| Formula | Symmetry | Case | Method | Remark | Result |
|---|---|---|---|---|---|
| HfZrO4 | Cmmm | oxygen-site vacancy (VO), lattice site 4j, frac. coords. 0 0.19 0.5, grown under conditions where the defect forms most readily | r2SCAN with HSE06 band edges | further charges may be stable | formation energy with Fermi level at valence band top (charge +2) -5.71 eV; formation energy with Fermi level at valence band top (charge +1) -2.25 eV; formation energy with Fermi level at valence band top (charge 0) 1.84 eV |
| CaB4S7 | Pmn2_1 | sulfur on the boron site (SB), 4b site (0.12, 0.67, 0.37), under growth conditions most favorable to the defect | r2SCAN with HSE06 band edges | further charges may be stable | formation energy with Fermi level at valence band top (charge +3) 0.84 eV; formation energy with Fermi level at valence band top (charge +2) 1.29 eV; formation energy with Fermi level at valence band top (charge +1) 1.97 eV; formation energy with Fermi level at valence band top (charge 0) 3.31 eV; formation energy with Fermi level at valence band top (charge -1) 4.95 eV; formation energy with Fermi level at valence band top (charge -2) 7.95 eV |
| Ca2CuZn2P3 | P6_3/mmc | substitutional carbon impurity at the phosphorus site (CP), 4f site at (1/3, 2/3, 0.07), at the chemical potential limit minimizing the defect formation energy | r2SCAN with HSE06 band edges | - | formation energy with Fermi level at valence band top (charge 0) 2.02 eV; formation energy with Fermi level at valence band top (charge -1) 2.04 eV |
| Ba2MgGa2P4 | C2/m | substitutional iron impurity at the magnesium site (FeMg), in the growth environment that most promotes this defect | r2SCAN with HSE06 band edges | - | formation energy with Fermi level at valence band top (charge +4) 0.07 eV; formation energy with Fermi level at valence band top (charge +3) -0.06 eV; formation energy with Fermi level at valence band top (charge +2) 0.23 eV; formation energy with Fermi level at valence band top (charge +1) 1.01 eV; formation energy with Fermi level at valence band top (charge 0) 1.29 eV; formation energy with Fermi level at valence band top (charge -1) 2.95 eV |
| SnSiSe3 | P2_1/c | selenium on the silicon site (SeSi), in the growth environment that most promotes this defect | r2SCAN+rVV10 with HSE06 band edges | further charges may be stable | formation energy with Fermi level at valence band top (charge +2) 1.63 eV; formation energy with Fermi level at valence band top (charge 0) 2.43 eV; formation energy with Fermi level at valence band top (charge -1) 3.30 eV; formation energy with Fermi level at valence band top (charge -2) 4.39 eV; formation energy with Fermi level at valence band top (charge -3) 5.66 eV; formation energy with Fermi level at valence band top (charge -4) 7.00 eV |
| ZnInGaO4 | R3m | substitutional lithium impurity at the indium site (LiIn), in the growth environment that most promotes this defect | r2SCAN with HSE06 band edges | - | formation energy with Fermi level at valence band top (charge +1) 3.43 eV; formation energy with Fermi level at valence band top (charge -1) 5.05 eV; formation energy with Fermi level at valence band top (charge -2) 6.32 eV |
| Cs2RbGe2Br7 | C2/m | native bromine interstitial (Br_i), atomic chemical potentials pinned by the products of host decomposition | r2SCAN+rVV10 with HSE06 band edges | further charges may be stable | formation energy with Fermi level at valence band top (charge 0) 0.69 eV; formation energy with Fermi level at valence band top (charge -1) 0.90 eV |
| Cd3(AsO4)2 | P21/c | O vacancy, site 4e at 0.12 0.56 0.11, in the growth that favours it most | r2SCAN with HSE06 band edges | further charges may be stable | formation energy with Fermi level at valence band top (charge +2) -3.83 eV; formation energy with Fermi level at valence band top (charge +1) -1.42 eV; formation energy with Fermi level at valence band top (charge 0) 0.25 eV |
| L-SbOF | - | oxygen-site vacancy (VO), in the growth environment that most promotes this defect | r2SCAN+rVV10 with HSE06 band edges | further charges may be stable | formation energy with Fermi level at valence band top (charge +2) -2.61 eV; formation energy with Fermi level at valence band top (charge +1) 0.20 eV; formation energy with Fermi level at valence band top (charge 0) 2.00 eV |
| cinnabar HgTe | - | substitutional iodine impurity at the tellurium site (ITe), in the growth environment that most promotes this defect | r2SCAN+rVV10 with HSE06 band edges | further charges may be stable | formation energy with Fermi level at valence band top (charge +1) 0.17 eV; formation energy with Fermi level at valence band top (charge -1) 2.02 eV |
| ZnPt3O6 | Cmmm | zinc-site vacancy (VZn), atomic chemical potentials pinned by the products of host decomposition | r2SCAN with HSE06 band edges | further charges may be stable | formation energy with Fermi level at valence band top (charge 0) 2.14 eV; formation energy with Fermi level at valence band top (charge -1) 2.19 eV; formation energy with Fermi level at valence band top (charge -2) 2.38 eV |
| Ba8Al10O5(BO3)12 | P-1 | substitutional magnesium impurity at the aluminum site (MgAl), most favourable growth environment for this defect, position 2i, (x, y, z) = (0.4, 0.37, 0.19) | r2SCAN with HSE06 band edges | further charges may be stable | formation energy with Fermi level at valence band top (charge 0) 1.28 eV; formation energy with Fermi level at valence band top (charge -1) 3.08 eV |
| AgBi3O2(PO4)2 | P1 | bismuth on the silver site (BiAg), atomic chemical potentials pinned by the products of host decomposition | r2SCAN with HSE06 band edges | further charges may be stable | formation energy with Fermi level at valence band top (charge +2) -2.57 eV; formation energy with Fermi level at valence band top (charge +1) 0.04 eV |
| WO2Cl2 | Pmc2_1 | substitutional selenium impurity at the chlorine site (SeCl), atomic chemical potentials pinned by the products of host decomposition | r2SCAN+rVV10 with HSE06 band edges | further charges may be stable | formation energy with Fermi level at valence band top (charge +3) -3.04 eV; formation energy with Fermi level at valence band top (charge +2) -1.89 eV; formation energy with Fermi level at valence band top (charge +1) -0.60 eV; formation energy with Fermi level at valence band top (charge 0) 1.49 eV; formation energy with Fermi level at valence band top (charge -1) 3.76 eV |
| Ba3P2Se8 | P2_1/c | lithium interstitial defect (Li_i), in the growth environment that most promotes this defect | r2SCAN+rVV10 with HSE06 band edges | further charges may be stable | formation energy with Fermi level at valence band top (charge +1) -0.58 eV |
| Li5TlO4 | P4_2/nmc | substitutional magnesium impurity at the lithium site (MgLi), 8f site at (0.12, 0.88, 0.25), most favorable growth conditions for the defect | r2SCAN with HSE06 band edges | further charges may be stable | formation energy with Fermi level at valence band top (charge +1) -1.67 eV |